* monoclinic HfO2 in P21/c, silver at the hafnium position (Ag_{Hf}), net magnetization 1 μB (q = 0), 0 μB (q = -1): HSE (remark: one charge is never the lowest (negative U); such values missed their lab check) effective phonon energy ħΩ in charge state 0, along the 0/-1 configuration coordinate 28 meV, Franck–Condon relaxation energy in charge state -1 after a vertical transition from charge state 0 1.48 eV, mean number of phonons emitted (Huang–Rhys factor) on relaxing in charge state -1 from the charge 0 geometry 44, effective phonon energy ħΩ in charge state -1, along the 0/-1 configuration coordinate 30 meV, PL FWHM (0 K, electron capture, initial charge 0) 0.58 eV
* baddeleyite (ZrO2), lithium at the zirconium position (Li_{Zr}), net magnetization 1 μB (q = 0), 0 μB (q = -1): r²SCAN (remark: such values missed their lab check) effective phonon energy ħΩ in charge state 0, along the 0/-1 configuration coordinate 31 meV, Franck–Condon relaxation energy in charge state -1 after a vertical transition from charge state 0 1.36 eV, mean number of phonons emitted (Huang–Rhys factor) on relaxing in charge state -1 from the charge 0 geometry 35, effective phonon energy ħΩ in charge state -1, along the 0/-1 configuration coordinate 34 meV, PL FWHM (0 K, electron capture, initial charge 0) 0.57 eV
* wurtzite AlN in P63mc, B on Al's site, net spin 1 μB at charge +1 and 0 μB at charge 0: HISS (remark: such values missed their lab check) effective phonon energy ħΩ in charge state +1, along the +1/0 configuration coordinate 51 meV, Franck–Condon relaxation energy in charge state 0 after a vertical transition from charge state +1 1.49 eV, mean number of phonons emitted (Huang–Rhys factor) on relaxing in charge state 0 from the charge +1 geometry 21, effective phonon energy ħΩ in charge state 0, along the +1/0 configuration coordinate 68 meV, PL FWHM (0 K, electron capture, initial charge +1) 0.48 eV
* α-quartz SiO2 in P3221, iron at the silicon position (Fe_{Si}), net magnetization 3 μB (q = +1), 4 μB (q = 0): HSE (remark: such values missed their lab check) effective phonon energy ħΩ in charge state +1, along the +1/0 configuration coordinate 34 meV, Franck–Condon relaxation energy in charge state 0 after a vertical transition from charge state +1 1.19 eV, mean number of phonons emitted (Huang–Rhys factor) on relaxing in charge state 0 from the charge +1 geometry 25, effective phonon energy ħΩ in charge state 0, along the +1/0 configuration coordinate 38 meV, PL FWHM (0 K, electron capture, initial charge +1) 0.65 eV
* InGaZnO4 in P2/m, interstitial F next to interstitial H, with its cations ordered, net spin 2 μB at charge +2 and 1 μB at charge +1: DD-r2SCAN (remark: the same atoms are lower as another defect; such values missed their lab check) effective phonon energy ħΩ in charge state +2, along the +2/+1 configuration coordinate 29 meV, Franck–Condon relaxation energy in charge state +1 after a vertical transition from charge state +2 1.31 eV, mean number of phonons emitted (Huang–Rhys factor) on relaxing in charge state +1 from the charge +2 geometry 39, effective phonon energy ħΩ in charge state +1, along the +2/+1 configuration coordinate 30 meV, PL FWHM (0 K, electron capture, initial charge +2) 0.51 eV
* β-Si3N4 in P63/m, Y on Si's site, net spin 2 μB at charge +1 and 1 μB at charge 0: r²SCAN (remark: it has rearranged away from the named sites; one charge would lose its carrier to a band; such values missed their lab check) effective phonon energy ħΩ in charge state +1, along the +1/0 configuration coordinate 45 meV, Franck–Condon relaxation energy in charge state 0 after a vertical transition from charge state +1 0.67 eV, mean number of phonons emitted (Huang–Rhys factor) on relaxing in charge state 0 from the charge +1 geometry 10, effective phonon energy ħΩ in charge state 0, along the +1/0 configuration coordinate 54 meV, PL FWHM (0 K, electron capture, initial charge +1) 0.56 eV
* GaN, nitrogen vacancy defect next to scandium at the gallium position (Vac_{N}–Sc_{Ga}), net magnetization 1 μB (q = +2), 0 μB (q = +1): r²SCAN (remark: one charge would lose its carrier to a band; such values missed their lab check) effective phonon energy ħΩ in charge state +2, along the +2/+1 configuration coordinate 19 meV, Franck–Condon relaxation energy in charge state +1 after a vertical transition from charge state +2 0.79 eV, mean number of phonons emitted (Huang–Rhys factor) on relaxing in charge state +1 from the charge +2 geometry 30, effective phonon energy ħΩ in charge state +1, along the +2/+1 configuration coordinate 23 meV, PL FWHM (0 K, electron capture, initial charge +2) 0.39 eV
* HfZrO4 in Pc, cobalt at the hafnium position (Co_{Hf}), spin magnetic moments of 4 and 5 μB in charge states +1 and 0, respectively, metastable in charge state +1: DD-r2SCAN (remark: the same atoms are lower as another defect; may be a broken-symmetry spin state; such values missed their lab check) effective phonon energy ħΩ in charge state +1, along the +1/0 configuration coordinate 27 meV, Franck–Condon relaxation energy in charge state 0 after a vertical transition from charge state +1 1.30 eV, mean number of phonons emitted (Huang–Rhys factor) on relaxing in charge state 0 from the charge +1 geometry 38, effective phonon energy ħΩ in charge state 0, along the +1/0 configuration coordinate 29 meV, PL FWHM (0 K, electron capture, initial charge +1) 0.54 eV
* 4H-SiC in P63mc, hydrogen interstitial next to beryllium at the silicon position (H_{i}–Be_{Si}), Si k-site, spin moment 1 μB at q = 0, 0 μB at q = -1, not the ground-state structure at q = -1 but a metastable one: DD-r2SCAN (remark: such values missed their lab check) effective phonon energy ħΩ in charge state 0, along the 0/-1 configuration coordinate 49 meV, Franck–Condon relaxation energy in charge state -1 after a vertical transition from charge state 0 0.52 eV, mean number of phonons emitted (Huang–Rhys factor) on relaxing in charge state -1 from the charge 0 geometry 6.5, effective phonon energy ħΩ in charge state -1, along the 0/-1 configuration coordinate 75 meV, PL FWHM (0 K, electron capture, initial charge 0) 0.51 eV
* CuAu-type InGaAs2, gallium vacancy defect (Vac_{Ga}), net magnetization 1 μB (q = -2), 0 μB (q = -3): r²SCAN (remark: one charge would lose its carrier to a band; such values missed their lab check) effective phonon energy ħΩ in charge state -2, along the -2/-3 configuration coordinate 9 meV, Franck–Condon relaxation energy in charge state -3 after a vertical transition from charge state -2 0.11 eV, mean number of phonons emitted (Huang–Rhys factor) on relaxing in charge state -3 from the charge -2 geometry 8.7, effective phonon energy ħΩ in charge state -3, along the -2/-3 configuration coordinate 12 meV
* InP, lithium at the indium position (Li_{In}), net magnetization 0 μB (q = 0), 1 μB (q = -1): HISS (remark: one vibration describes it poorly; such values missed their lab check) effective phonon energy ħΩ in charge state 0, along the 0/-1 configuration coordinate 33 meV, mean number of phonons emitted (Huang–Rhys factor) on relaxing in charge state -1 from the charge 0 geometry 77, effective phonon energy ħΩ in charge state -1, along the 0/-1 configuration coordinate 26 meV